First-principles data

amorphous SiO2/largely crystalline HfO2 with an oxide layer of La by r2SCAN (remark: a learned potential made the glass) => threshold voltage shift -0.573 V
amorphous SiO2/largely crystalline HfO2 with an oxide layer of 75% Sn and 25% C by r2SCAN (remark: a learned potential made the glass; the threshold shift missed its lab check) => threshold voltage shift -0.004 V
amorphous-SiO2/mostly crystalline HfO2 interface with an oxide layer of Mo and Ta in a 50:50 ratio by r2SCAN (remark: a learned potential made the glass; the threshold shift missed its lab check) => threshold voltage shift -0.384 V, energy per cation relative to the crystalline oxide 0.056 eV
amorphous-SiO2/mostly crystalline HfO2 interface with an oxide layer of V and W in a 75:25 ratio by r2SCAN (remark: a learned potential made the glass; the threshold shift missed its lab check) => threshold voltage shift -0.263 V, energy per cation relative to the crystalline oxide -0.096 eV